## Ca$_{4}$Al$_{2}$Si$_{2}$O$_{11}$(0001) slab (R-3c, rhombohedral)
r²SCAN results
surface energy per unit area: 1.15 J/m²

## ordered Mg$_{0.25}$Zn$_{0.75}$O (R3m, rhombohedral)
HSE results
phonon thermal conductivity in the direction of highest conductivity at 300 K from HSE06 Boltzmann transport calculations: 40.88 W/mK

## Dy$_{2}$BC (C2/m, monoclinic)
r²SCAN results
remark: 4f moments left out
total magnetic moment per atom: 0.00 μB/atom

## BaCaTi2O6 (Amm2)
HSE results
remark: or more
HSE06-calculated hole mass m$_{h}$ along the highest-mass direction: 50 m0